Computed values

1. CH3CO adsorbed on the Rh (100) facet: rev-vdW-DF2 closest C(ads)–Rh(surf) contact 2.06 angstrom, closest O(ads)–Rh(surf) contact 2.13 angstrom, d(C–H) in the adsorbate 1.10 angstrom, carbon–carbon bond length in the adsorbate 1.51 angstrom, d(C–O) in the adsorbate 1.35 angstrom